Computed values

1. I41/amd Sn(110) on Pnma BaCu2Se2(001): r2SCAN+rVV10 with HSE06 band edges (remark: this method failed a lab check: a barrier's change between two metals on one substrate) Schottky barrier height for electrons 1.14 eV, Schottky barrier height for holes 0.55 eV
2. Zr₂Si (001) contact to NdPO₄ (001): r2SCAN+rVV10 with HSE06 band edges (remark: this method failed a lab check: a barrier's change between two metals on one substrate; 4f levels left out) Schottky barrier height for electrons 2.17 eV, Schottky barrier height for holes 5.34 eV